Calculated properties

formula & symmetry & case & method & remark & result & expt. \\
\hline
HCl adsorbed on GaN(0001), with H on three in four of the top Ga atoms & - & coverage 0.95 per nm², intact & r2SCAN+rVV10 & the slab has an unscreened polarization field; at best metastable, as a reacted form is lower in r2SCAN+rVV10 & Bader charge on the adsorbate (net, positive for electron loss) -0.03 e; change in vacuum level on adsorption 0.45 eV & - \\
SiH$_{4}$ on the bare p(2×2)-reconstructed Si(100) surface with buckled dimers & - & coverage 0.85 per nm², intact & r2SCAN+rVV10 & at best metastable, as a reacted form is lower in r2SCAN+rVV10 & Bader charge on the adsorbate (net, positive for electron loss) -0.02 e; change in vacuum level on adsorption -0.40 eV & - \\
gas-phase ion-pair formation e⁻ + CuH(dmap) → CuH⁻ + dmap⁺ (rearranged) + e⁻ & - & dmap: 1-dimethylamino-2-propoxo & B2GP-PLYP-D3(BJ)//ωB97X-D3(BJ) & not checked against measurements & thermochemical threshold E$_{th}$(0 K) 6.60 eV & - \\
OH-terminated m-ZrO$_{2}$($\bar{1}$11) (4.5 bridging OH nm⁻²) & - & - & r2SCAN ΔSCF on r2SCAN+rVV10 geometries & its lab check passed, but had no case like this; its calibration, in a metal, may not carry over & vacuum-referenced Zr 3d5/2 XPS binding energy of the interior component at a depth of roughly 5 Å (calibrated to a single measured peak) 186.10 eV & - \\
tetragonal perovskite barium titanate & - & aluminum-on-barium substitution, in the growth that favours it most, with chemical potentials relative to the elements of -1.6 eV for Al and -2.29 eV for Ba & r2SCAN with HSE06 band edges & the perfect host is probably unstable at 0 K; not checked against measurements & E$_{f}$(q = +1, E$_{F}$ = E$_{VBM}$) -0.84 eV; midgap formation energy 0.82 eV & - \\
cobalt & P6$_{3}$/mmc & - & RPBE & - & atomisation energy per atom 4.35 eV atom⁻¹ & Co (hcp, P63/mmc): cohesive energy 4.39 eV per atom \\
Ti on Mo's site in free-standing monolayer 2H-MoS2 & - & - & rev-vdW-DF2 & a lower bound, as the guest's own compounds aren't counted; not checked against measurements & Mo-rich formation energy for charge state q = 0, with titanium supplied from its hcp metal -0.04 eV; S-rich formation energy for charge state q = 0, with titanium supplied from its hcp metal -2.71 eV & - \\
methylated a-SiO$_{2}$ slab modeling SiOCH, bearing 2.8 Si-CH$_{3}$ groups and 1.4 OH groups per nm² & - & reaction O-[C4H12NSi]* + Ru(EtCp)(dmpd) → O-Ru(EtCp)* + [C4H12NSi]dmpd (Ru(EtCp)(dmpd) = (2,4-dimethylpentadienyl)(ethylcyclopentadienyl)ruthenium) at a full inhibitor layer of bis(dimethylamino)dimethylsilane (bound by SiMe2(NMe2)2 + H* → SiC4H12N* + C2H7N; 0.7 per nm²), 1.45 nm² cell & rev-vdW-DF2//r2SCAN+rVV10 & not checked against measurements; a higher saddle may lie on the way; one patch of a glass that a learned potential made; the slab may have a lower form & E$_{TS}$ relative to the separated reactants 2.61 eV; activation barrier from the adsorbed state 3.27 eV & - \\